{"formula": "titanium oxide (TiO2)", "sg": "No. 154", "case": "-2.4% (11-20) biaxial strain", "xc": "DFT-PBEsol", "lattice parameter a [Å]": 5.596, "unit-cell edge length c [Å]": 6.123, "calculated density [g/cm3]": 2.379, "average distance from each atom to its closest neighbor [Å]": 1.808, "minimum first-shell distance around Ti [Å]": 1.808, "first-shell Ti bond distance (max.) [Å]": 1.810, "experiment": "unstrained TiO2 (phase not stated): density 4 g/cm³"}
{"formula": "Mn-Co-Pd compound MnCoPd2", "sg": "No. 47", "case": "+1% strain applied along the [001] axis", "xc": "DFT-PBE", "magnetization M [Bohr magnetons per atom]": 1.59}
{"formula": "SrBaRu2O6", "sg": "Fm-3m", "case": "at 4 GPa", "xc": "AM05", "computed band gap [eV]": 0.00}
{"formula": "ordered PtSi0.75Ge0.25", "sg": "No. 6", "xc": "PET-OMAD-S (machine-learned potential)", "atomic volume [Å^3/atom]": 15.2}